Simulation summary

(2×2)-O/Ru(0001) (0.25 ML, hcp hollow), surface Ru atom (bonded to O and 9 Ru, and to Cl of the adsorbate; 1.1 Å below the adsorbate-free surface's top heavy atom; one of 2 alike) beside intact adsorbed HfCl4, surface coverage 0.99 nm⁻²; r²SCAN+rVV10; ruthenium–oxygen bond length: 2.01 angstrom; d_min(Ru–Ru): 2.57 angstrom; largest bond length d(Ru–Ru): 2.86 angstrom; r(Ru_surf–Cl_ads): 2.76 angstrom
4H-SiC (P63mc), Nb on Si's site, 4H polytype, quasi-cubic (k) Si site, charge +1, no free-carrier scattering, 1e20 defects/cm³; HSE06 (partly with r²SCAN force constants) + T-matrix and Boltzmann transport (remark: the same calculation in r2SCAN missed its lab check on dopants that give free carriers; the defect's scattering is probably a little low; from a small supercell, whose images affect the defect strongly); mode-averaged phonon-defect scattering rate at ν = 2 THz: 0.84 ns⁻¹; mode-averaged phonon-defect scattering rate at ν = 3 THz: 7.3 ns⁻¹; mode-averaged phonon-defect scattering rate at ν = 4 THz: 94 ns⁻¹; mode-averaged phonon-defect scattering rate at ν = 6 THz: 250 ns⁻¹; mode-averaged phonon-defect scattering rate at ν = 8 THz: 92 ns⁻¹; mode-averaged phonon-defect scattering rate at ν = 12 THz: 72 ns⁻¹
the gas-phase reaction AlH(CH3)2 → AlH(CH2) + CH4; CCSD(T)//PBE0-D3(BJ) (remark: not checked against measurements); enthalpy change for the reaction at 298 K: 254.8 kJ/mol
amorphous SiBCN with 8 at.% H (Si28B24N54C8H10 model), one Ar atom; r²SCAN on r²SCAN+rVV10 geometries (remark: not checked against measurements; the glass is a bond-switching model; in some cells counted from a lower form of the glass); median migration energy E_m of 5 model cells (deepest site to the peak of the lowest-barrier path across the glass): 1.78 eV
surface formed by adsorbing HF on bare AlN(10-10) at an areal density of 2.2 nm⁻², simulation cell with a 0.93 nm² cross-section parallel to the surface; rev-vdW-DF2//r²SCAN+rVV10; vacuum-level shift ΔE_vac from the unmodified surface, with the slab-interior potential as reference: 0.77 eV
one added water molecule (whole or as two hydroxyls) in amorphous In-Ga oxide (In:Ga = 1:1), at a site beside a void where it rests at charge 0 as two hydroxyls, with O bonded to Ga at 1.86 Å, In at 2.14 Å, and O bonded to Ga at 2.01 Å, In at 2.41 Å, In at 2.60 Å; HSE06 hybrid DFT (remark: a learned potential made the glass; not checked against measurements, and a related check on crystals missed; one site in one model); reaction energy for dissociation of the molecule into two hydroxyls: -0.59 eV
pristine monoclinic WO3(001), etch step CH3Cl(g) → CH3 (on 1 O) + Cl (on 1 W) (CH3Cl breaking its C-Cl bond), simulation cell with a 1.08 nm² cross-section parallel to the surface; r²SCAN+rVV10; interatomic Cl-C distance in the activated complex (bond cleaved by the reaction): 2.44 angstrom; ω_imag at the TS, lower bound on its absolute value: 568 1/cm
C6H5N3 binding to [Ru(H2O)6]²⁺ in water (giving [Ru(C6H5N3)(H2O)5]²⁺ + H2O), ligand, in any protonation state: benzotriazole; ωB97M-V/SMD//B3LYP-D4 with no outer waters (remark: this method missed its lab check; the method's mean absolute error on like measurements is 8.1 log units); log10 of the complex formation constant at 25 °C: 6.7; standard molar Gibbs energy of reaction at 25 °C: -38.3 kJ/mol
aqueous [Cu(C7H6N2)(OH)], linear, singlet, ligand bound by 1 ring N, protonated at ring N; ligand, in any protonation state: benzimidazole; B3LYP-D4/C-PCM with 12 explicit outer waters; avg. d(Cu–N_ring): 1.880 angstrom; average copper–hydroxide bond distance: 1.848 angstrom; count of donated hydrogen bonds to outer-sphere water: 2; number of H-bonds accepted from outer-shell waters: 2
Cl adatom on a freestanding 2H-MoTe2 monolayer; rev-vdW-DF2 (remark: not checked against measurements); neutral-state formation energy with gaseous Cl2 as the reference phase: -0.08 eV
[InCl5(H2O)]²⁻ dissolved in water, octahedral coordination, spin singlet; B3LYP-D4/C-PCM with no outer waters; largest harmonic vibrational wave number ν̃: 3796 1/cm
CH2N* → HCN* + H* on Al/Co-terminated CoAl(110); harmonic transition-state theory on rev-vdW-DF2 (remark: this method missed its lab check on barriers); log10 k_fwd (s⁻¹) at 200 °C: 5.2; log10 k_fwd (s⁻¹) at 300 °C: 6.6; log10 k_fwd (s⁻¹) at 400 °C: 7.7; log10 of the reverse rate constant in s⁻¹ at 300 °C, per site at unit coverages: 2.0
CF2O(ads) → CF2(ads) + O(ads) on the Mo(110) surface; harmonic transition-state theory on rev-vdW-DF2 (remark: this method missed its lab check on barriers); log10 k_fwd (s⁻¹) at 200 °C: 11.8; log10 k_fwd (s⁻¹) at 300 °C: 12.0; log10 k_fwd (s⁻¹) at 400 °C: 12.2; log10 of the reverse rate constant in s⁻¹ at 300 °C, per site at unit coverages: 2.4; log10 of the reactive uptake coefficient per gas-surface collision at T = 300 °C: 0.0
wurtzite GaN (P63mc), Ga on N's site, net spin 0 μB at charge +4 and 1 μB at charge +3; DD-r²SCAN (remark: one charge is never the lowest (negative U); such values missed their lab check); reorganisation energy λ for q = +4, starting at the q = +3 equilibrium geometry: 0.69 eV; Huang–Rhys factor in charge state +4, starting from the geometry of charge state +3: 24; accepting-mode phonon energy ħΩ for charge state +4, along the +4/+3 configuration coordinate: 25 meV; reorganisation energy λ for q = +3, starting at the q = +4 equilibrium geometry: 0.76 eV; Huang–Rhys factor in charge state +3, starting from the geometry of charge state +4: 23; accepting-mode phonon energy ħΩ for charge state +3, along the +4/+3 configuration coordinate: 28 meV
low-density amorphous SiO2, reaction Si-O + H2O → Si-OH + H-O of one molecule with one Si-O bond, single reaction site chosen for low E_TS and low E_product, 1.63 Å bond, first shell of attacked Si: 4 O, of leaving O: 2 Si, θ(Si–O–Si) = 160°; transition-state theory on r²SCAN+rVV10 (remark: not checked against measurements; the glass is a bond-switching model; no tunnelling or back reaction); log₁₀ A (pre-exponential factor A in s⁻¹, with zero-point correction, 25 °C): 14.5; log₁₀ of the elementary-step rate constant in s⁻¹ once the molecule has reached the bond, at 400 °C: 5.8; lg r at 400 °C (reaction frequency r per bond in s⁻¹, gas uptake equilibrated at 1 bar): 1.5; log₁₀ A (pre-exponential factor A in s⁻¹, with zero-point correction, 400 °C): 13.4; log₁₀ of the elementary-step rate constant in s⁻¹ once the molecule has reached the bond, at 900 °C: 8.7; lg r at 900 °C (reaction frequency r per bond in s⁻¹, gas uptake equilibrated at 1 bar): 3.1
anatase TiO2 with 1 Hf for Ti in 8 formula units, (001) film at -2% biaxial strain, space group P-4, the ideal anatase cell's axes a ≤ b, single domain at 0 K and fixed strain; DFT-LDA (remark: the same calculation in r2SCAN+rVV10 missed its lab check); orientationally averaged static dielectric constant: 33.0; out-of-plane static κ: 24.1; ε_a(0): 37.5; b-axis static dielectric constant: 37.5; static permittivity parallel to the c axis: 24.1
BuPO3H2 adsorbed on W(110), with half a layer of O in threefold hollows (2×1), not dissociated, surface concentration 0.59E14 cm-2; rev-vdW-DF2 (remark: not checked against measurements); adsorption energy (negative if bound): -1.93 eV
fluorinated monoclinic HfO2(-111), with 18.3 F per nm², band of the Hf-F stretch of F bonded to two Hf (mixed with the antisymmetric Hf-F stretch of F bonded to three Hf; skeletal bend at Hf bonded to five F and three O; 6 modes per cell), cell covering 1.3 square nanometres; r²SCAN+rVV10 (remark: such values missed their lab check in r2SCAN+rVV10; less sure, as it couples to atoms that were held); position of the band's lowest-lying mode in the harmonic approximation: 539 1/cm; highest harmonic frequency in the band: 565 1/cm
bare RuAl(110), surface Ru atom (bonded to 6 Al and 4 Ru, and to 3 C of the adsorbate; 0.1 Å above the adsorbate-free surface's top heavy atom) beside reacted hexafluorobutadiene (split into 3 × F (on Al and Ru) and C4F3 (on Al and Ru)), coverage 1.00 per nm²; r²SCAN on r²SCAN+rVV10 geometries (remark: other products may be lower); ground-state q_Bader(Ru): -1.10 e; Bader atomic charge q(Ru) in the core-hole final state, hole charge counted: -1.10 e
one NH3 molecule on free-standing monolayer h-BN with a triangular nine-atom hole (six B and three N) whose 9 rim atoms each carry one H, permeation TS; r²SCAN+rVV10; longest N-H bond length in the molecule: 1.018 Å; in-plane dilation Δr of the opening, as the mean displacement of the closest atoms away from the guest: 0.05 angstrom; maximum atomic displacement in the sheet: 0.38 angstrom; E_def(sheet): 0.06 eV; total magnetic moment: 0.00 μ_B
NiAl(110) (clean surface), Hf atom (bonded to 4 Cl, and to Ni of the surface) of intact adsorbed HfCl4, surface coverage 1.08 nm⁻²; r²SCAN ΔSCF on r²SCAN+rVV10 geometries (remark: not checked against measurements; less sure for a transition metal in a compound); Hf 4f7/2 binding energy shift relative to Hf bonded to 4 Cl in gas-phase HfCl4, with the work function of the adsorbate-free surface added: -3.44 eV; initial-state Hf 4f7/2 binding energy shift (vs. Hf bound to 4 Cl in gaseous HfCl4, work function of the adsorbate-free surface added): -0.48 eV; screening contribution to the Hf 4f7/2 binding energy shift with respect to Hf bound to 4 Cl in gaseous HfCl4, with the work function of the adsorbate-free surface added: -2.96 eV
a shorted capacitor of wurtzite Al0.67Sc0.33N (0001) between Al(111) electrodes, 8 cation planes thick, ordered alloy with zigzag chains of the rarer cation, fcc Al strained to fit the film, abrupt single-domain model, with 1/3 N removed for each outermost cation at its top interface, polarized away from the top interface; RPBE on r²SCAN+rVV10 geometries (remark: not checked against measurements; an electrode reconstructed in the reference capacitor; includes any change in the interface's reconstruction); energy change from the stoichiometric interface (relative to N2 at 0 K, uncorrected): 2.55 eV per N removed
an isolated pair of neutral O and Xe atoms, lowest electronic state found, classical scattering by the repulsive part of the potential, by centre-of-mass energy; scalar-relativistic ωB97M-V (remark: not checked against measurements); σ_m at 100 eV: 3.19 Å²; σ_m at 300 eV: 1.93 Å²; σ_m at 1000 eV: 0.931 Å²; σ_m at 3000 eV: 0.425 Å²
OH⁻ attack on GeH(SiH3)(OH)–H (molecular model of SiGe) in water with rupture of the Ge–H bond, 3 additional explicit water molecules, 1 M etchant, associative mechanism; DLPNO-CCSD(T)/CBS//B3LYP-D4 plus ωB97M-V/SMD solvation (remark: this method missed its lab check; no saddle was found, so a constrained structure stands in for it); ΔG(isolated reactants → transition state 2) for cleavage of the Ge–H bond at 25 °C: 112.8 kJ/mol